First-principles data

Q: What does LAK on r2SCAN geometries give for an O atom (bonded to 1 In and 2 Ga at 1.83 to 2.16 Å) in a-InGaO (In:Ga = 1:5) (sample 1, generated by quenching, no defect introduced) (remark: such values missed their lab check; a learned potential made the glass)?
A: The quadrupole coupling C_Q of ¹⁷O is 4.21 MHz.

Task: estimate the r2SCAN+rVV10 result for wurtzite Al0.67Sc0.33N with La on 8.33% of the cation sites ((0001) film at +3% biaxial strain, one quasi-random Al28Sc16La4N48 cell, lowest unconstrained path found for polarization reversal in 48 formula units).
Answer: volume per cation site (at the transition state) 24.90 Å³, c/a ratio (at the transition state) 1.426 and computed band gap (at the transition state) 2.49 eV

Q: What does r2SCAN with semicore states give for an O atom (bonded to 2 In and 2 Zn at 2.02 to 2.20 Å) in InGaZnO4 (amorphous, low density, 4.75 g/cm³) (sample 7, generated by quenching, no defect introduced) (remark: such values missed their lab check; a learned potential made the glass)?
A: The quadrupole coupling C_Q of ¹⁷O is 2.14 MHz.

Task: estimate the HSE06 hybrid DFT result for a palladium-for-silicon substitution in alpha-Si3N4 (space group P31c, trigonal) (Wyckoff position 6c, 4-fold coordinated by N, mean distance 1.74 Å, elemental reservoirs) (remark: a hybrid suits this metal reservoir poorly; not checked against measurements).
Answer: formation energy with Fermi level in mid gap 7.48 eV, most stable charge with Fermi level in mid gap -1 e, formation energy with Fermi level at valence band top (charge +1) 7.86 eV, formation energy with Fermi level at valence band top (charge 0) 8.67 eV, formation energy with Fermi level at valence band top (charge -1) 10.55 eV and formation energy with Fermi level at valence band top (charge -2) 13.79 eV

Q: What does RPBE on r2SCAN+rVV10 geometries give for single Na adatom on a free-standing pristine 1T-HfSe2 monolayer (remark: the same calculation in r2SCAN+rVV10 missed its lab check; may not be converged)?
A: The energy relative to the free atom (at the transition state for passing through) is 2.11 eV.

Q: What does ωB97X-D3(BJ) give for gaseous ReF4⁺ (triplet, cation of: rhenium tetrafluoride)?
A: The Re-F distance (center to ligand) is 1.795 Å, the smallest F-Re-F angle is 109 degrees and the largest F-Re-F angle is 110 degrees.

Q: What does optB88-vdW//r2SCAN+rVV10 give for the reaction SiMe(NMe2)3 → SiMe(NMe2)2* + NMe2* (SiMe(NMe2)3 = tris(dimethylamino)(methyl)silane) on pristine TiN(100) (1.16 nm² periodic slab model) (remark: r2SCAN+rVV10 missed its lab check on barriers)?
A: The activation barrier (from the adsorbed state) is 0.59 eV and the transition-state energy (relative to the separated reactants) is -0.66 eV.

Task: estimate the HSE06 (relaxed in HSE06) result for nitrogen substituting for oxygen in amorphous indium gallium zinc oxide (In:Ga:Zn = 3:1:2) (O site originally coordinated by Ga (1.95 Å) and three In (2.08, 2.19 and 2.27 Å)) (remark: a learned potential made the glass; not checked against measurements, and a related check on crystals missed; the RPA puts such levels lower in energy; one site in one model).
Answer: transition level below conduction band (+1/-1) 0.62 eV

Q: What does ωB97X-D3(BJ) give for gaseous Pt(HCOO)(acac) (acac: acetylacetonate)?
A: The dipole moment is 2.95 D.

Q: What does transition-state theory on ωB97M-V//r2SCAN+rVV10 give for the reaction Cl* + H* → HCl(g) (recombinative desorption; both atoms leave one Ge atom) with both atoms from the first of two neighbouring top atoms that aren't dimerised (GeH-Cl and GeH-H) on Ge(001)-(2×1):H surface, apart from the reacting sites (2.56 nm² simulation cell) (remark: r2SCAN+rVV10 missed its lab check on barriers)?
A: The log10 of the rate constant of crossing the barrier in s⁻¹ (300 °C) is -5.1, the log10 of the rate constant of crossing the barrier in s⁻¹ (400 °C) is -2.3 and the log10 of the rate constant of crossing the barrier in s⁻¹ (500 °C) is -0.2.

Task: estimate the PBEsol (partly with r2SCAN force constants) + T-matrix and Boltzmann transport result for a germanium-for-carbon substitution in 4H-SiC (space group P63mc, hexagonal) (4H stacking, hexagonal C position, Q = +2, 2 unpaired electrons per defect, N_def = 1·10²⁰ cm⁻³, RTA solution at 300 K without free-carrier scattering) (remark: the same calculation in r2SCAN missed its lab check on dopants that give free carriers; the defect's scattering is probably a little low; leaves out scattering by the defect's spin or reorientation; rough, as its electronic state depends on the k-points; the force constants are rough; sensitive to a small gap between the defect's levels).
Answer: phonon frequency (below which 50% of the heat is carried) 3.7 THz and phonon mean free path (below which 50% of the heat is carried) 83 nm

Task: estimate the r2SCAN meta-GGA result for an Ga3≡As• dangling bond near the HfO2/GaAs(110) interface (1.2 Å into the GaAs from interface 2, the lower (110) face of GaAs against HfO2, total charge +1, reaction: As-H + H in a bond of the channel → bare As + H2) (remark: one path at one site in one model; the bonds that change differ from those named; the H2 is bound to the site; the end is hardly a minimum; the products have a lower arrangement; a lower spin state wasn't relaxed; only H's modes are counted, with one too many at the saddle; not checked against measurements).
Answer: zero-point correction to the forward barrier (with hydrogen) -0.051 eV, zero-point correction to the forward barrier (with deuterium) -0.036 eV, zero-point correction to the reverse barrier (with hydrogen) -0.029 eV, zero-point correction to the reverse barrier (with deuterium) -0.020 eV, zero-point correction to the reaction energy (with hydrogen) -0.022 eV and zero-point correction to the reaction energy (with deuterium) -0.016 eV

Task: estimate the PBEsol on HSE06 geometries result for a native silicon interstitial in zinc-blende Si0.5Ge0.5 (space group F-43m, cubic) (an ordered alloy, charge -1, spin 1/2, about C1 symmetry, nucleus: Si with 4 Ge at 2.38 to 2.40 Å, 5.17 Å from the atom with the most spin, the lower in isotropic coupling's size of 2 such) (remark: the state is in doubt; probably depends on the cell's size).
Answer: net spin on the atom (in its Voronoi cell) 0.011 electrons

Task: estimate the r2SCAN+rVV10//rev-vdW-DF2 result for the reaction SiH3N(CH3)2* → N(CH3)2* + SiH3* on Co/Si-terminated CoSi(100) (remark: not checked against measurements; the slab's lower magnetic state isn't used).
Answer: reaction energy (each species adsorbed separately) -0.06 eV

Task: estimate the scalar-relativistic LDA result for the B–Os pair (neutral atoms, isolated) (lowest state found, referenced to the free atoms) (remark: not checked against measurements).
Answer: interaction energy (0.5 Å apart) 584.8 eV and interaction energy (0.6 Å apart) 324.4 eV

Task: estimate the r2SCAN-D4//ωB97X-D3(BJ) result for the fragmentation of an isolated Mo(CO)(PH3) molecule into Mo(PH3)⁻ and CO upon electron attachment (remark: not checked against measurements; a ground state's spin is unsure; the neutral has a lower form).
Answer: thermochemical threshold energy at 0 K 1.38 eV